First-principles data

Within G₀W₀@r2SCAN, before the exciton, bismuth tantalate (space group Pnna, #52) is found to have a calculated fundamental gap from G0W0 without electron–hole interaction of 4.72 eV.

Within r2SCAN meta-GGA, Y$_3$ZrN$_4$ (space group Pm-3m, #221) is found to have a shear modulus G of 143 GPa and a Young's modulus E of 345 GPa.

Within r2SCAN meta-GGA, the BiInO$_2$ (21-30) surface (space group P6$_3$/mmc, #194) is found to have a vacuum work function of 3.79 eV.

The (111) surface of SbTe5 (space group P2/m) was studied in r2SCAN+rVV10, where its vacuum work function equals 4.64 eV.

Within r2SCAN meta-GGA, ZrTiAl (space group P6$_3$/mmc, #194) is found to have a ρ of 4.96 g/cm³, an E$_{hull}$ (compound itself excluded from the hull) of 35 meV/atom, a cohesion energy of 5.02 eV atom⁻¹ and an electronic density of states at the Fermi level N(E$_F$) of 0.93 per eV per atom.

Within r2SCAN+rVV10, Cu8Mg16In7WSe32 (space group P1) (remark: the magnetic order is undecided) is found to have a maximum local magnetic moment of 1.53 Bohr magnetons, a saturation magnetic polarisation J$_s$ of 0.00 T, a spin polarization ratio at the Fermi energy (absolute value) of 0.00 % and a ferromagnetic stabilization energy relative to the lowest competing magnetic order of -1 meV per magnetic atom.

Within r2SCAN+U, SrLu$_7$W$_8$O$_{32}$ (space group P1, #1) is found to have a cell volume per atom of 12.0 Å³ per atom.

Within r2SCAN+rVV10, Ca$_2$BiVO$_6$ (space group Cmc2$_1$, #36) is found to have a formation energy per atom of -2.75 eV atom⁻¹.